Computed values

compound; space group; case; theory; remark; result
alpha-Al2O3; R-3c, no. 167; C incorporated on the O sublattice (C_O), charge 0, spin 1, about C2 symmetry, nucleus: O with 4 Al at 1.85 to 2.06 Å, 2.6 Å from the atom with the most spin, mean of 2 alike; DD-PBE0 on HSE06 geometries; -; "isotropic hyperfine interaction with the oxygen-17 nucleus -15.7 MHz; electron–nuclear dipolar coupling constant T for ¹⁷O (A∥ = A_iso + 2T) -4.65 MHz; ¹⁷O quadrupole coupling constant 2.38 MHz; Voronoi atomic spin population ρ 0.054 electrons"
InGaZnO4; P2/m, no. 10; F at an interstitial site neighboring F incorporated on the O sublattice (F_i–F_O), Ga and Zn ordered in rows, charge +1, spin 1/2, on the O site with 2 Ga and 2 Zn at a mean 1.99 Å, about C1 symmetry, nucleus: O with 1 Ga at 1.81 Å and 2 Zn at 2.11 to 2.13 Å, with the most spin; PBEsol on HSE06 geometries; -; "isotropic hyperfine interaction with the oxygen-17 nucleus -31.8 MHz; electron–nuclear dipolar coupling constant T for ¹⁷O (A∥ = A_iso + 2T) -64.0 MHz; ¹⁷O quadrupole coupling constant -4.97 MHz; Voronoi atomic spin population ρ 0.406 electrons"
low quartz (SiO2); -; Ga incorporated on the Si sublattice neighboring C incorporated on the Si sublattice (Ga_Si–C_Si), charge 0, spin 1/2, about C1 symmetry, nucleus: O with 2 Si at 1.60 to 1.62 Å, 2.58 Å from the atom with the most spin; r²SCAN on HSE06 geometries; in a test radical the isotropic part was over 25% off the all-electron value; "isotropic hyperfine interaction with the oxygen-17 nucleus -5.08 MHz; electron–nuclear dipolar coupling constant T for ¹⁷O (A∥ = A_iso + 2T) -11.3 MHz"
baddeleyite-type HfO2; -; N incorporated on the O sublattice neighboring F incorporated on the O sublattice (N_O–F_O), charge +1, spin 1/2, on the O site with 3 Hf at a mean 2.08 Å and the O site with 3 Hf at a mean 2.08 Å, about C1 symmetry, nucleus: O with 3 Hf at 2.06 to 2.16 Å, 2.75 Å from the atom with the most spin; DD-PBE0 on HSE06 geometries; this charge is never the stable one; "isotropic hyperfine interaction with the oxygen-17 nucleus -3.69 MHz; electron–nuclear dipolar coupling constant T for ¹⁷O (A∥ = A_iso + 2T) -3.60 MHz; ¹⁷O quadrupole coupling constant 0.99 MHz; Voronoi atomic spin population ρ 0.020 electrons"
monoclinic ZrO2; P21/c; interstitial C, charge +3, spin 1/2, about C1 symmetry, nucleus: O with 1 C at 1.35 Å and 3 Zr at 2.25 to 2.43 Å, 1.35 Å from the atom with the most spin; DD-PBE0 on HSE06 geometries; this charge is never the stable one; "isotropic hyperfine interaction with the oxygen-17 nucleus -25.2 MHz; electron–nuclear dipolar coupling constant T for ¹⁷O (A∥ = A_iso + 2T) -16.9 MHz; ¹⁷O quadrupole coupling constant -7.70 MHz; Voronoi atomic spin population ρ 0.094 electrons"
wurtzite ZnO; P63mc; N on O's site next to interstitial H, charge +1, spin 1/2, about Cs symmetry, nucleus: O with 4 Zn at 1.91 to 2.00 Å, 3.23 Å from the atom with the most spin, mean of 2 alike; DD-PBE0 on HSE06 geometries; -; "isotropic hyperfine interaction with the oxygen-17 nucleus -2.46 MHz; electron–nuclear dipolar coupling constant T for ¹⁷O (A∥ = A_iso + 2T) -4.28 MHz; ¹⁷O quadrupole coupling constant -0.90 MHz; Voronoi atomic spin population ρ 0.022 electrons"
hexagonal La2O3; P-3m1, no. 164; Al incorporated on the La sublattice (Al_La), charge -1, spin 1/2, about Cs symmetry, nucleus: O with 4 La at 2.32 to 2.43 Å, 2.43 Å from the atom with the most spin, mean of 2 alike; DD-PBE0 on HSE06 geometries; the cell is far too small for this state; "isotropic hyperfine interaction with the oxygen-17 nucleus -1.95 MHz; electron–nuclear dipolar coupling constant T for ¹⁷O (A∥ = A_iso + 2T) -3.90 MHz; ¹⁷O quadrupole coupling constant 0.94 MHz; Voronoi atomic spin population ρ 0.075 electrons"
ordered Hf0.5Zr0.5O2; Pc, no. 7; vacancy on the O sublattice (V_O), polar orthorhombic phase, Hf and Zr in alternate (001) planes, charge -1, spin 1/2, on the O site with 2 Hf and 2 Zr at a mean 2.19 Å, about C1 symmetry, nucleus: O with 2 Zr at 2.01 to 2.22 Å and 1 Hf at 2.08 Å, 2.22 Å from the atom with the most spin; PBEsol on HSE06 geometries; -; "isotropic hyperfine interaction with the oxygen-17 nucleus -7.52 MHz; electron–nuclear dipolar coupling constant T for ¹⁷O (A∥ = A_iso + 2T) -2.80 MHz; ¹⁷O quadrupole coupling constant 1.37 MHz; Voronoi atomic spin population ρ 0.045 electrons"
Si2N2O; Cmc21; Al on Si's site, charge +1, spin 1, about C1 symmetry, nucleus: O with 2 Si at 1.61 to 1.64 Å, 2.71 Å from the atom with the most spin; DD-PBE0 on HSE06 geometries; -; "isotropic hyperfine interaction with the oxygen-17 nucleus -2.16 MHz; electron–nuclear dipolar coupling constant T for ¹⁷O (A∥ = A_iso + 2T) -2.76 MHz; ¹⁷O quadrupole coupling constant -5.42 MHz; Voronoi atomic spin population ρ 0.028 electrons"
rutile TiO2; P42/mnm, no. 136; Mg incorporated on the Ti sublattice (Mg_Ti), charge -1, spin 1/2, about Cs symmetry, nucleus: O with 1 Mg at 2.08 Å and 2 Ti at 2.08 to 2.10 Å, with the most spin; PBEsol on HSE06 geometries; this charge is never the stable one; "isotropic hyperfine interaction with the oxygen-17 nucleus -21.0 MHz; electron–nuclear dipolar coupling constant T for ¹⁷O (A∥ = A_iso + 2T) -82.6 MHz; ¹⁷O quadrupole coupling constant -8.32 MHz; Voronoi atomic spin population ρ 0.576 electrons"
β-Ga2O3; C2/m; Co on Ga's site, charge +1, spin 1/2, on the Ga site with 6 O at a mean 2.00 Å, about Cs symmetry, nucleus: O with 3 Ga at 1.91 to 2.10 Å and 1 Co at 1.95 Å, 1.95 Å from the atom with the most spin, mean of 2 alike; PBEsol on HSE06 geometries; -; "isotropic hyperfine interaction with the oxygen-17 nucleus -0.29 MHz; electron–nuclear dipolar coupling constant T for ¹⁷O (A∥ = A_iso + 2T) 2.13 MHz; ¹⁷O quadrupole coupling constant -3.69 MHz; Voronoi atomic spin population ρ -0.007 electrons"
zircon-type HfSiO4; -; vacancy on the Si sublattice (V_Si), charge -1, spin 1/2, about C1 symmetry, nucleus: O with 1 O at 1.31 Å and 2 Hf at 2.17 to 2.30 Å, 1.31 Å from the atom with the most spin; DD-PBE0 on HSE06 geometries; -; "isotropic hyperfine interaction with the oxygen-17 nucleus -27.5 MHz; electron–nuclear dipolar coupling constant T for ¹⁷O (A∥ = A_iso + 2T) -47.7 MHz; ¹⁷O quadrupole coupling constant -14.0 MHz; Voronoi atomic spin population ρ 0.259 electrons"
bixbyite In2O3; Ia-3; Ru on In's site, charge +2, spin 3/2, on the In site with 6 O at a mean 2.18 Å, about S6 symmetry, nucleus: O with 1 Ru at 1.96 Å and 3 In at 2.24 to 2.33 Å, 1.96 Å from the atom with the most spin, mean of 6 alike; r²SCAN on HSE06 geometries; in a test radical the isotropic part was over 25% off the all-electron value; "isotropic hyperfine interaction with the oxygen-17 nucleus -5.21 MHz; electron–nuclear dipolar coupling constant T for ¹⁷O (A∥ = A_iso + 2T) 3.24 MHz"
MgO; Fm-3m, no. 225; C incorporated on the O sublattice (C_O), charge -1, spin 1/2, about D3d symmetry, nucleus: O with 6 Mg at 2.07 to 2.17 Å, 3.02 Å from the atom with the most spin, mean of 6 alike; PBEsol on HSE06 geometries; -; "isotropic hyperfine interaction with the oxygen-17 nucleus -11.9 MHz; electron–nuclear dipolar coupling constant T for ¹⁷O (A∥ = A_iso + 2T) -4.36 MHz; ¹⁷O quadrupole coupling constant 0.20 MHz; Voronoi atomic spin population ρ 0.027 electrons"